## Ga2SeS [R3m], sheet, 3 layers
revPBE+D3(BJ)+SOC results
theoretical minimum direct band gap: 1.472 eV

## trigonal InAsCrO6 [P312]
DFT (PBEsol) results
enthalpy of formation: -1.40 eV/atom